rVV10 run on orthorhombic S4SnW (Pmmn, orthorhombic), two-dimensional structure, 2L finished: work function = 6.06 eV